compound & symmetry & system & method & remark & result \\
\hline
ordered Zr$_{0.5}$Ti$_{0.5}$SnSe$_4$ & #10 & keeping the ZrTiSn$_2$S$_8$ lattice & optB88-vdW & - & electronic density of states near the Fermi level (within about 0.4 eV) 0.287 states/eV per atom \\
MoSeTe & #11 & (001) in-plane biaxial strain of -1.6% & LDA & - & electronic density of states near the Fermi level (within about 0.4 eV) 0.331 states/eV per atom \\
ordered HfNiGe$_{0.5}$Si$_{0.5}$ & #31 & - & LDA & doubtful: the average over energy may be far from the value at the Fermi level itself, and can even change the other way & electronic density of states near the Fermi level (within about 0.4 eV) 0.391 states/eV per atom \\
zirconium silicide Zr$_3$Si & #86 & - & LDA & - & electronic density of states near the Fermi level (within about 0.4 eV) 1.014 states/eV per atom \\
lead germanide PbGe$_3$ & #156 & keeping the SnGe$_3$ lattice & LDA & - & electronic density of states near the Fermi level (within about 0.4 eV) 0.181 states/eV per atom \\
CuO$_2$ (copper peroxide) & #227 & - & vdW-DF2 & - & electronic density of states near the Fermi level (within about 0.4 eV) 1.140 states/eV per atom; largest local spin magnetic moment μ$_{spin}$ 0.002 μ_B \\
intermetallic CaCdFe$_5$Zn$_5$ & #156 & - & r2SCAN & - & electronic density of states near the Fermi level (within about 0.4 eV) 0.563 states/eV per atom; spin polarization near the Fermi level -43.81 %; largest local spin magnetic moment μ$_{spin}$ 2.732 μ_B \\
AlB$_5$N$_4$P$_2$ & #156 & - & r2SCAN+rVV10 & - & electronic density of states near the Fermi level (within about 0.4 eV) 0.110 states/eV per atom \\
cobalt zinc oxide CoZn$_4$O$_5$ & #156 & - & LDA & - & electronic density of states near the Fermi level (within about 0.4 eV) 0.436 states/eV per atom \\
RbOs$_2$O$_6$ beta-pyrochlore & - & uniaxial strain ∥ [001]: +3% & PBE & - & electronic density of states near the Fermi level (within about 0.4 eV) 0.613 states/eV per atom \\
tungsten titanium oxide WTi$_3$O$_8$ & #12 & (010) in-plane biaxial strain of +2.25% & SCAN & - & electronic density of states near the Fermi level (within about 0.4 eV) 0.393 states/eV per atom; spin polarization near the Fermi level 48.24 %; largest local spin magnetic moment μ$_{spin}$ 0.749 μ_B \\
scheelite-type potassium perruthenate & - & (110) in-plane biaxial strain of +4.5%, no out-of-plane cell relaxation & PBEsol & doubtful: the average over energy may be far from the value at the Fermi level itself, and can even change the other way & electronic density of states near the Fermi level (within about 0.4 eV) 0.544 states/eV per atom; spin polarization near the Fermi level 56.46 % \\
intermetallic Au$_4$In$_7$Bi & #38 & (100) in-plane biaxial strain of +2.4% & RPBE & - & electronic density of states near the Fermi level (within about 0.4 eV) 0.383 states/eV per atom; avg. in-plane stress (+ = tension) 1.325 GPa \\
Ba4ScSbTa2O12 & P4/mmm & uniaxial [110] strain of -1% & r2SCAN & - & electronic density of states near the Fermi level (within about 0.4 eV) 0.130 states/eV per atom \\
ordered Ta$_{0.5}$Nb$_{0.5}$C & #187 & - & PBE & - & electronic density of states near the Fermi level (within about 0.4 eV) 0.438 states/eV per atom \\
ordered SnTe$_{0.5}$Se$_{0.5}$ & #26 & keeping the Ge$_2$TeSe lattice & vdW-DF-cx & - & electronic density of states near the Fermi level (within about 0.4 eV) 0.139 states/eV per atom \\
iridium platinum nickel silicide IrPt$_2$Ni$_5$Si$_8$ & #6 & (001) in-plane biaxial strain of -1.2% & r2SCAN+rVV10 & - & electronic density of states near the Fermi level (within about 0.4 eV) 0.243 states/eV per atom; strain energy per atom 4.566 meV per atom; avg. in-plane stress (+ = tension) -4.814 GPa \\
PbGe2WO8 & Cmm2 & - & TPSS & - & electronic density of states near the Fermi level (within about 0.4 eV) 0.219 states/eV per atom \\
TaNb3C4 & Pmm2 & - & PBEsol & - & electronic density of states near the Fermi level (within about 0.4 eV) 0.226 states/eV per atom \\
W5Mo2N7 & P-6m2 & +3% shear strain between [0001] and [11-20] & PBEsol & - & electronic density of states near the Fermi level (within about 0.4 eV) 0.522 states/eV per atom; strain energy per atom 3.289 meV per atom; shear stress σ$_s$ 3.257 GPa \\
intermetallic Pt$_4$Au$_3$Ag$_2$Sn$_3$ & #164 & - & LDA & - & electronic density of states near the Fermi level (within about 0.4 eV) 0.406 states/eV per atom \\
zirconium titanium molybdenum sulfide Zr$_2$TiMoS$_8$ & #10 & +2% [100] uniaxial strain, lateral dimensions fixed & rev-vdW-DF2 & - & electronic density of states near the Fermi level (within about 0.4 eV) 0.413 states/eV per atom; strain energy per atom 3.301 meV per atom; uniaxial stress (+ tensile, − compressive) 2.740 GPa \\
ordered HfW$_{0.5}$Mo$_{1.5}$N$_3$ & #156 & under 2 GPa pressure & rev-vdW-DF2 & - & electronic density of states near the Fermi level (within about 0.4 eV) 0.359 states/eV per atom \\
intermetallic PdCu$_7$In$_4$ & #164 & +1% [11$\bar{2}$0] uniaxial strain, lateral dimensions fixed & r2SCAN & - & electronic density of states near the Fermi level (within about 0.4 eV) 0.220 states/eV per atom \\